[r2SCAN] baddeleyite (O2Zr), zirconium-site scandium neighboring zirconium-site titanium (Sc(Zr)–Ti(Zr)), in the q = -1 charge state: O Bader charge (one atom, 3.1 Å from the defect center) = -1.33 e, Zr Bader charge (one atom, 3.1 Å from the defect center) = 2.66 e, O Bader charge (one atom, 3.2 Å from the defect center) = -1.33 e, O Bader charge (one atom, 3.6 Å from the defect center) = -1.33 e, O Bader charge (one atom, 3.8 Å from the defect center) = -1.35 e, O Bader charge (one atom, 4.0 Å from the defect center) = -1.36 e
[PBEsol on rescaled r²SCAN geometries] Pt2Si (space group I4/mmm, tetragonal), unsupported (101) film with a thickness of 1.32 nm, made, 12-atomic-layer slab, both surfaces Pt-terminated, unrelaxed spacing of 0.82 Å to the subsurface Si layer, T = 300 K, transport along [010] (remark: not checked against measurements): Sharvin conductance per width G_Sh/W at a Fermi-level offset of -0.2 eV = 6.62 G₀/nm, Sharvin conductance per width G_Sh/W at a Fermi-level offset of -0.1 eV = 6.31 G₀/nm, Sharvin conductance per width G_Sh/W at a Fermi-level offset of +0.1 eV = 8.16 G₀/nm, Sharvin conductance per width G_Sh/W at a Fermi-level offset of +0.2 eV = 8.36 G₀/nm